Simulation summary

Q: What does DFT-HSE06 give for tetragonal MgMo4Ir5 (space group P4/mmm, no. 123)?
A: The density of states within about 0.2 eV of the Fermi level is 0.408 states/eV per atom.

Q: What does SevenNet-l3i5+D3(BJ) (machine-learned potential) give for a neutral Se-on-S antisite (Se_S) (site 3 of 3) in triclinic WMo3S3Se5 (space group P1, no. 1) (24-atom cell, from the pure elements)?
A: The formation energy is 0.52 eV.

Task: estimate the TASK result for a two-dimensional crystal of orthorhombic UO2Br (space group Cmcm, no. 63) (1 layer).
Answer: largest spin moment on one atom 1.175 μB

Q: What does HSEsol give for a (100) slab of tetragonal In2AlNAs2 (space group I-4m2, no. 119) (4.0 Å film)?
A: The electron affinity is 4.00 eV.

Task: estimate the DFT-PBEsol result for Ta substituting for Ti in ZrTiIr2Co2Zn2 (space group P-4m2) (1 in 4) (remark: doubtful: the average over energy may be far from the value at the Fermi level itself, and can even change the other way).
Answer: density of states within about 0.4 eV of the Fermi level 0.450 states/eV per atom

Task: estimate the PBEsol+SOC result for Ga at the In position (Ga_In) (12-fold site) in tetragonal CeIrIn5 (space group P4/mmm, no. 123) (1 in 20).
Answer: density of states within about 0.4 eV of the Fermi level 1.086 states/eV per atom, largest spin moment on one atom 0.502 μB and largest orbital moment on one atom, in size 0.351 μB

Task: estimate the r²SCAN+SOC result for W at the Nb position (W_Nb) in trigonal NbB2 (space group P-3m1, no. 164) (1 in 18).
Answer: density of states within about 0.4 eV of the Fermi level 0.341 states/eV per atom

Task: estimate the DFT-HSE06 result for rhombohedral In6GaAlP8 (space group R3m, no. 160).
Answer: calculated widest gap near the Fermi level 1.442 eV and calculated gap between filled and empty levels 1.442 eV

Task: estimate the r²SCAN+D3(BJ) result for monoclinic ScIBr (space group P21/m, no. 11).
Answer: density of states within about 0.4 eV of the Fermi level 0.720 states/eV per atom

Q: What does DFT-PBEsol give for Y4TeSe2 (space group R-3m)?
A: The bulk modulus is 68 GPa.

Q: What does HISS give for a (110) slab of tetragonal Y5RhAu4 (space group P4/mmm, no. 123) (5.0 Å film)?
A: The density of states within about 0.2 eV of the Fermi level is 0.690 states/eV per atom.

Q: What does DFT-PBEsol give for a (110) slab of cubic Ra2YMoO6 (space group Fm-3m, no. 225) (6.0 Å film)?
A: The surface energy is 1.20 J/m².

Task: estimate the PET-OMat-S (machine-learned potential) result for a neutral C self-interstitial (C_i) in rhombohedral Y5CN4 (space group R-3m, no. 166) (30-atom cell, from the pure elements).
Answer: formation energy -1.34 eV

Task: estimate the r²SCAN+SOC result for the (101) surface of Zr5Mo (space group P4/mmm) (6.4 Å film).
Answer: density of states within about 0.2 eV of the Fermi level 1.194 states/eV per atom

Q: What does DFT-HSE06 give for a (010) slab of monoclinic Co2Hf3Ge4 (space group C2/m, no. 12) (6.0 Å film)?
A: The density of states within about 0.2 eV of the Fermi level is 0.302 states/eV per atom, the spin polarisation near the Fermi level is -8.64 % and the largest spin moment on one atom is 1.779 μB.

Q: What does HSE12s+SOC give for a (100)-cut slab of MgAg2Cu (about 10 Å thick ({110} on the underlying tetragonal axes), with Au for the outermost Ag)?
A: The work function is 4.16 eV.

Task: estimate the HLE17 result for Sn substituting for Si in Nb4SiC2P (space group P-6m2) (1 in 4).
Answer: density of states within about 0.4 eV of the Fermi level 0.423 states/eV per atom

Q: What does DFT-r2SCAN give for rhombohedral Fe4SiGe3 (space group R3, no. 146)?
A: The density of states within about 0.4 eV of the Fermi level is 0.704 states/eV per atom, the spin polarisation near the Fermi level is -46.76 %, the largest spin moment on one atom is 1.829 μB and the energy of mixing from FeSi and FeGe in the P213 structure is 31.30 meV/atom.

Q: What does TM give for Hg at the Au position (Hg_Au) (site 1 of 2) in monoclinic Mg4Pd5Au4 (space group C2/m, no. 12) (25% Hg)?
A: The density of states within about 0.4 eV of the Fermi level is 0.341 states/eV per atom.

Q: What does PET-OMat-S (machine-learned potential) give for a neutral S vacancy (site 1 of 3) in KEuSiS4 (space group P21/m) (28-atom cell, from the pure elements)?
A: The formation energy is 0.51 eV.

Task: estimate the DFT-HSE06 result for a neutral Sn monovacancy (V_Sn) in hexagonal Sc5Sn3 (space group P63/mcm, no. 193) (32-atom cell).
Answer: density of states within about 0.4 eV of the Fermi level 0.556 states/eV per atom

Task: estimate the MS-B86bl result for Co at the Ni position (Co_Ni) in orthorhombic Cr2NiB2 (space group Immm, no. 71) (1 in 7).
Answer: density of states within about 0.4 eV of the Fermi level 0.598 states/eV per atom

Task: estimate the GAM result for a neutral As monovacancy (V_As) (site 4 of 4) in orthorhombic In7N2PAs4 (space group Imm2, no. 44) (28-atom cell, from the pure elements) (remark: doubtful: it includes the strain energy of another functional's geometry).
Answer: formation energy 1.04 eV

Task: estimate the DFT-r2SCAN result for triclinic BeAg2SiTeSe3 (space group P1, no. 1).
Answer: onset of strong absorption (10 per μm) 2.555 eV, reflectance at 589 nm 27.12 %, refractive index at 589 nm 3.171, extinction coefficient at 589 nm 0.097, refractive index at 193 nm 2.074 and extinction coefficient at 193 nm 1.806

Q: What does DFT (LDA) give for Se at the Te position (Se_Te) in a sheet of GeTe (6.25% Se)?
A: The electron affinity is 3.56 eV.

Q: What does DFT-r2SCAN give for a (110) slab of tetragonal Ag7Cu3 (space group P4/mmm, no. 123) (4.0 Å film)?
A: The mean distance to the nearest neighbour is 2.660 Å, the distance between the film's outermost nuclei is 2.464 Å and the shortest distance between two atoms is 2.425 Å.

Task: estimate the DFT-PBEsol result for a neutral Ti monovacancy (V_Ti) (8-fold site) in tetragonal Ti3TaRu2 (space group P4/mmm, no. 123) (24-atom cell).
Answer: density of states within about 0.4 eV of the Fermi level 0.793 states/eV per atom

Q: What does DFT-HSE06 give for triclinic La4AlSbSeS (space group P-1, no. 2)?
A: The volume is 30.3 Å³ per atom.

Task: estimate the DFT-r2SCAN result for orthorhombic YMnSi (space group Pnma, no. 62).
Answer: lattice constant a 6.984 Å, lattice constant b 4.123 Å and lattice constant c 8.001 Å

Task: estimate the DFT-HSE06 result for a neutral Cu-on-Ti antisite (Cu_Ti) in tetragonal TiPtAuCu (space group I-4m2, no. 119) (32-atom cell).
Answer: density of states within about 0.4 eV of the Fermi level 0.290 states/eV per atom

Task: estimate the AM05 result for a neutral Sb monovacancy (V_Sb) (next to 4 Ga) in monoclinic InGa4AlSb6 (space group P2, no. 3) (24-atom cell, from the pure elements) (remark: doubtful: it includes the strain energy of another functional's geometry).
Answer: formation energy 2.59 eV

Q: What does AM05 give for tetragonal BaSrSnGeN4 (space group I-4, no. 82)?
A: The electron effective mass is 0.28 electron masses.